Compound  System  Theory  Remark  Result
gaseous SiFCl2I  name: dichlorofluoroiodosilane  binary-encounter-Bethe (BEB) theory on Hartree-Fock orbitals with an ωB97M-V threshold  this method missed its lab check  total electron ionization (EI) cross-section maximum 13.8 Å²
non-crystalline In-Zn oxide of metal composition In:Zn = 1:2  O atom (bonded to 2 In and 2 Zn; to 2 In and 1 Zn without the defect; 3.63 Å from the defect) at an O vacancy with one H 4.2 Å away (charge -1; as H on metal; the missing O was bonded to 2 In and 2 Zn; the metals nearest to the vacant site are In at 1.6 Å, Zn at 2.0 Å, Zn at 2.5 Å, In at 3.1 Å and Zn at 3.3 Å)  HSE06 on r²SCAN geometries  such values missed their lab check; a learned potential made the glass; it may ionize in a larger cell; metals trap two of the electrons, and in HSE06 such forms are almost never as stable as charge +1  nuclear quadrupole coupling constant C_Q of ¹⁷O -3.22 MHz